Calculated properties

(110) surface of silicon with every outermost atom terminated by a single hydrogen atom, etch step (*Si)(*SiH)2SiH + HF(g) + NH3(g) → (*Si)(*SiH)2SiF + H2(g) + NH3(g) (HF replacing H, with NH3 as the proton's relay), 1.25 nm² supercell by HSE06-D3(BJ)//r2SCAN+rVV10 (remark: its k-points omit Γ, so the gap may be too wide) => calculated HOMO–LUMO gap of the thin slab before the step, including surface states 2.51 eV, vacuum-aligned HOMO level of the starting slab -5.54 eV, pre-reaction lowest unoccupied energy level of the slab with respect to vacuum -3.03 eV, calculated E_g of the thin slab at the TS, surface states included 2.43 eV, calculated E_g (thin slab with surface states, after the step, any gaseous product desorbed) 2.51 eV, highest occupied energy level of the slab relative to vacuum after the reaction step and removal of any gaseous product -5.70 eV
SiO2(0001) (α-quartz, 9.7 geminal SiOH/nm²), etch step (*O)2SiF2 + HCl(g) + NH3(g) → (*O)SiClF2 + *OH + NH3(g) (HCl breaking the Si-O back bond, with NH3 as the proton's relay), 1.44 nm² supercell by HSE06-D3(BJ)//r2SCAN+rVV10 (remark: the saddle covers only a later part of the step) => calculated E_g of the thin slab at the TS, surface states included 7.09 eV
clean (0001)-oriented β-Si3N4 surface, etch step SOCl2(g) → Cl (on 1 Si) + SOCl (on 1 N and 1 Si) (SOCl2 breaking its S-Cl bond), 1.50 nm² supercell by HSE06-D3(BJ)//r2SCAN+rVV10 (remark: the surface is metastable, as it has a lower form) => calculated HOMO–LUMO gap of the thin slab before the step, including surface states 3.77 eV, vacuum-aligned HOMO level of the starting slab -6.76 eV, pre-reaction lowest unoccupied energy level of the slab with respect to vacuum -2.99 eV, calculated thin-slab energy gap with the products still on the surface, taking surface states into account 2.58 eV